compound & case & theory & remark & result \\
\hline
clean Si(001)-2×1, with one Sn atom in the nearest like top site that isn't bonded to the site & reaction SiH4(g) → SiH3* + H* (dissociative adsorption) at the two atoms of one dimer (bare Si and bare Si), 2.36 nm² cell & RPBE//r²SCAN+rVV10 & r2SCAN+rVV10 missed its lab check on barriers & activation energy with respect to the adsorbed reactant 0.29 eV; transition state energy with respect to the isolated reactants 0.35 eV; activation energy for the back reaction 1.98 eV; energetic span δE, max(Ej − Ei) with state j after state i 0.35 eV \\
otherwise H-covered Si(110) & reaction SiH4(g) → SiH3* + H* (dissociative adsorption) at two top atoms that surface each other across a trough (bare Si and bare Si), 1.25 nm² cell & rev-vdW-DF2//r²SCAN+rVV10 & r2SCAN+rVV10 missed its lab check on barriers; a barrierless path may exist & activation energy with respect to the adsorbed reactant 0.05 eV; transition state energy with respect to the isolated reactants -0.13 eV; activation energy for the back reaction 2.21 eV; energetic span δE, max(Ej − Ei) with state j after state i 0.05 eV \\
bare Ru(0001) & reaction IiPr → C9H15N2* + H* (by C-H scission; IiPr = 1,3-diisopropylimidazol-2-ylidene), 1.01 nm² cell & optB88-vdW//r²SCAN+rVV10 & r2SCAN+rVV10 missed its lab check on barriers; crowded by its periodic images & energy barrier with respect to the adsorbed state 0.74 eV; TS energy relative to separated reactants -1.94 eV \\
otherwise H-terminated 1 ML Ge on Si(001)-(2×1) & reaction Cl* + H* → HCl(g) (recombinative desorption) at the two atoms of one dimer (Ge-Cl and Ge-H), 2.36 nm² cell & HSE06-D3(BJ)//r²SCAN+rVV10 & r2SCAN+rVV10 missed its lab check on barriers; no saddle was found & Ea 2.18 eV \\
otherwise clean Ge(001)-2×1, strained by −3.0% in its plane & reaction Cl* + H* → HCl(g) (recombinative desorption) at the two atoms of one dimer (Ge-Cl and Ge-H), 2.41 nm² cell & HSE06-D3(BJ)//r²SCAN+rVV10 & r2SCAN+rVV10 missed its lab check on barriers & Ea 1.65 eV; energy barrier of the reverse surface reaction, from adsorbed products 0.12 eV; ΔE‡_overall, largest rise from any state to a subsequent one, desorption step included 1.87 eV \\
a-HfO2 (6.7 OH/nm²) & reaction O-H* + Hf(NEtMe)4 → O-Hf(NEtMe)3* + HNEtMe (Hf(NEtMe)4 = tetrakis(ethylmethylamido)hafnium) at a full inhibitor layer of aniline (bound by aniline + OH* → C6H6N* + H2O; 4.2 per nm²), less one molecule per cell,, 1.19 nm² cell & r²SCAN+rVV10 & not checked against measurements; a surface atom is drawn up, over an unknown barrier; an unconfirmed saddle; crowded by its periodic images; one patch of a glass that a learned potential made & energy barrier with respect to the adsorbed state 1.27 eV \\
a-SiO2 with 4.1 OH/nm² & reaction O-H* + SiH(NMe2)3 → O-SiH(NMe2)2* + HNMe2 (first ligand exchange), 1.45 nm² cell & r²SCAN+rVV10 & this method missed its lab check on barriers; a higher saddle may lie on the way; a lower path may exist; one patch of a glass that a learned potential made; the saddle covers only a later part of the step & activation energy with respect to the adsorbed reactant 0.61 eV; transition state energy with respect to the isolated reactants -0.66 eV; energy barrier of the reverse surface reaction, from adsorbed products 0.58 eV; ΔE‡_overall, largest rise from any state to a subsequent one, desorption step included 0.61 eV \\
zinc-blende ZnS(110), with one H2S for each top Zn, a third of them split into SH and H & reaction S-H* + MoO2Cl2 → S-MoO2Cl* + HCl (first ligand exchange), 1.22 nm² cell & r²SCAN+rVV10 & this method missed its lab check on barriers; the reference surface relaxed to a lower form & activation energy with respect to the adsorbed reactant 0.78 eV; transition state energy with respect to the isolated reactants -0.05 eV; energy barrier of the reverse surface reaction, from adsorbed products 0.55 eV; ΔE‡_overall, largest rise from any state to a subsequent one, desorption step included 0.78 eV \\
bare GaN(10-10) surface & reaction HfCl4 → HfCl3* + Cl* (dissociative adsorption), 0.99 nm² cell & RPBE//r²SCAN+rVV10 & r2SCAN+rVV10 missed its lab check on barriers & activation energy with respect to the adsorbed reactant 0.09 eV; transition state energy with respect to the isolated reactants -1.68 eV; activation energy for the back reaction 0.02 eV \\
pristine wurtzite ZnO(10-10) & etch step PF3(g) → F (on 2 Zn) + PF2 (on 1 O and 1 Zn) (PF3 breaking its P-F bond), 1.34 nm² cell & RPBE//r²SCAN+rVV10 & not checked against measurements; the path starts from an adduct; the saddle covers only a later part of the step & activation energy relative to the start of the reaction path 0.02 eV; barrier height relative to the separated reactants -0.61 eV \\
amorphous Al2O3 with 7.2 OH per nm² & reaction imidazole → N2C3H3* + H* (by N-H scission), 1.11 nm² cell & ωB97M-V//r²SCAN+rVV10 & r2SCAN+rVV10 missed its lab check on barriers; one patch of a glass that a learned potential made; the slab has a lower form & energy barrier with respect to the adsorbed state 1.79 eV; TS energy relative to separated reactants 0.20 eV \\
La2O3 (0001) (hexagonal, hydroxylated, 10.0 OH/nm²) & reaction O-H* + AlMe2(OiPr) → O-AlMe(OiPr)* + CH4 (first ligand exchange), 1.20 nm² cell & HSE06-D3(BJ)//r²SCAN+rVV10 & r2SCAN+rVV10 missed its lab check on barriers; a higher saddle may lie on the way & activation energy with respect to the adsorbed reactant 0.89 eV; transition state energy with respect to the isolated reactants -2.24 eV; energy barrier of the reverse surface reaction, from adsorbed products 1.74 eV \\